Simulation summary

the gas-phase dissociation IrH2Cl⁺ → IrHCl⁺ + H by ωB97M-V//ωB97X-D3(BJ) (remark: not checked against measurements) → energy of dissociation at 0 K 2.99 eV
the gas-phase dissociation SiH2I⁻ → SiHI + H⁻ by ωB97M-V//ωB97X-D3(BJ) (remark: not checked against measurements) → energy of dissociation at 0 K 3.89 eV
gas-phase dissociation InMe2(CH2SiMe3)⁺ → InMe2 + CH2SiMe3⁺ (rearranged) by ωB97M-V//ωB97X-D3(BJ) (remark: not checked against measurements) → energy of dissociation at 0 K 1.45 eV
OH⁺ formation by elimination of neutral InF(OH) from gas-phase InF(OH)2⁺ by ωB97M-V//ωB97X-D3(BJ) (remark: not checked against measurements) → energy of dissociation at 0 K 5.76 eV
gas-phase dissociation Ru(C6H6)(chd)⁻ → Ru(chd)⁻ + C6H6, chd: 1,3-cyclohexadiene by ωB97M-V//ωB97X-D3(BJ) (remark: not checked against measurements; more diffuse functions might bind the anion more; the ion is at best metastable) → energy of dissociation at 0 K 2.10 eV
the gas-phase dissociation GeMe(OMe)2⁺ → GeMe(OMe)⁺ + OCH3 by ωB97M-V//ωB97X-D3(BJ) (remark: not checked against measurements) → energy of dissociation at 0 K 3.70 eV
the gas-phase dissociation SiF3(OSiH3)⁺ → SiF3 + SiH3O⁺ (rearranged) by ωB97M-V//ωB97X-D3(BJ) (remark: not checked against measurements) → energy of dissociation at 0 K 1.11 eV
gas-phase reaction BHBr2⁻ → BHBr + Br⁻ by ωB97M-V//ωB97X-D3(BJ) (remark: not checked against measurements) → energy of dissociation at 0 K 1.66 eV
the gas-phase dissociation ZnH(OtBu)⁻ → ZnH⁻ + OtBu by ωB97M-V//ωB97X-D3(BJ) (remark: not checked against measurements; the ion is at best metastable) → energy of dissociation at 0 K 2.86 eV
the gas-phase dissociation PO2⁻ → PO + O⁻ by ωB97M-V//ωB97X-D3(BJ) (remark: not checked against measurements) → energy of dissociation at 0 K 7.07 eV
gas-phase cleavage of the parent ion TiF2Cl2⁺ into the fragment ion TiFCl2⁺ and atomic F by ωB97M-V//ωB97X-D3(BJ) (remark: not checked against measurements) → energy of dissociation at 0 K 3.04 eV
ZrCl3⁻ + SiCl3 dissociation channel of gas-phase Zr(SiCl3)Cl3⁻ by ωB97M-V//ωB97X-D3(BJ) (remark: not checked against measurements; a ground state's spin is unsure) → energy of dissociation at 0 K 3.51 eV
loss of NC4H8 from gas-phase TiCl3(NC4H8)⁺ to form TiCl3⁺, ligand: pyrrolidino by ωB97M-V//ωB97X-D3(BJ) (remark: not checked against measurements; the ion is at best metastable) → energy of dissociation at 0 K 3.62 eV
the gas-phase dissociation CF2=CFCH=CH2⁺ → C2F3 + C2H3⁺, parent molecule: 1,1,2-trifluoro-1,3-butadiene by ωB97M-V//ωB97X-D3(BJ) (remark: not checked against measurements) → energy of dissociation at 0 K 5.07 eV
gas-phase dissociation Ge(OAc)2⁻ (rearranged) → Ge(OAc)⁻ (rearranged) + OAc by ωB97M-V//ωB97X-D3(BJ) (remark: not checked against measurements) → energy of dissociation at 0 K 4.21 eV
gas-phase dissociation Sn(NHMe)(NEtMe)⁺ → Sn(NHMe)⁺ + NEtMe by ωB97M-V//ωB97X-D3(BJ) (remark: not checked against measurements) → energy of dissociation at 0 K 1.90 eV
gas-phase dissociation InMe(OAc)⁺ → InMe⁺ + OAc by ωB97M-V//ωB97X-D3(BJ) (remark: not checked against measurements) → energy of dissociation at 0 K 3.90 eV
the gas-phase dissociation SnH2(NMe2)2⁻ → SnH2(NMe2) + NMe2⁻ by ωB97M-V//ωB97X-D3(BJ) (remark: not checked against measurements; the ion is at best metastable) → energy of dissociation at 0 K 1.97 eV
the gas-phase dissociation ZnMe(StBu)⁻ → Zn(StBu)⁻ + CH3 by ωB97M-V//ωB97X-D3(BJ) (remark: not checked against measurements) → energy of dissociation at 0 K 1.46 eV
gas-phase dissociation GaMe(OAc)⁻ → Ga(OAc)⁻ + CH3 by ωB97M-V//ωB97X-D3(BJ) (remark: not checked against measurements) → energy of dissociation at 0 K 2.59 eV
gas-phase dissociation BH(OtBu)⁺ → B(OtBu) + H⁺ by ωB97M-V//ωB97X-D3(BJ) (remark: not checked against measurements) → energy of dissociation at 0 K 10.00 eV
the gas-phase dissociation GaMe2(OSiH3)⁻ → GaMe2⁻ + SiH3O by ωB97M-V//ωB97X-D3(BJ) (remark: not checked against measurements) → energy of dissociation at 0 K 4.15 eV
gas-phase dissociation SiMe2(NHMe)⁺ → SiMe2 + NHMe⁺ (rearranged) by ωB97M-V//ωB97X-D3(BJ) (remark: not checked against measurements) → energy of dissociation at 0 K 3.58 eV
gas-phase dissociation GeCl3(NHMe)⁺ → GeCl3 + NHMe⁺ (rearranged) by ωB97M-V//ωB97X-D3(BJ) (remark: not checked against measurements) → energy of dissociation at 0 K 0.18 eV
the gas-phase dissociation WCl5(NH2)⁻ → WCl4(NH2) + Cl⁻ by ωB97M-V//ωB97X-D3(BJ) (remark: not checked against measurements; far from the other functionals) → energy of dissociation at 0 K 2.15 eV
gas-phase dissociation SnH3(NHtBu)⁺ → SnH2(NHtBu) + H⁺ by ωB97M-V//ωB97X-D3(BJ) (remark: not checked against measurements) → energy of dissociation at 0 K 8.75 eV
gas-phase dissociation GaMe(OSiH3)⁺ → GaMe⁺ + SiH3O by ωB97M-V//ωB97X-D3(BJ) (remark: not checked against measurements) → energy of dissociation at 0 K 4.25 eV
the gas-phase dissociation Ru(CO)3(py)⁺ → Ru(CO)2(py)⁺ + CO, py: pyridine by ωB97M-V//ωB97X-D3(BJ) (remark: not checked against measurements; far from the other functionals) → energy of dissociation at 0 K 1.44 eV
the gas-phase dissociation SnCl4(OH2)⁺ → SnCl4 + H2O⁺ by ωB97M-V//ωB97X-D3(BJ) (remark: not checked against measurements) → energy of dissociation at 0 K 2.46 eV
the gas-phase dissociation MoCl2(NMe2)⁻ → MoCl(NMe2)⁻ + Cl by ωB97M-V//ωB97X-D3(BJ) (remark: not checked against measurements; a ground state's spin is unsure) → energy of dissociation at 0 K 4.67 eV
SH⁻ + B(SH)2 fragmentation channel of gas-phase B(SH)3⁻ by ωB97M-V//ωB97X-D3(BJ) (remark: not checked against measurements; the ion is at best metastable) → energy of dissociation at 0 K 1.92 eV
gas-phase dissociation ZrF4(C2H4)⁺ (in loosely held pieces) → ZrF4 + C2H4⁺ by ωB97M-V//ωB97X-D3(BJ) (remark: not checked against measurements) → energy of dissociation at 0 K 0.44 eV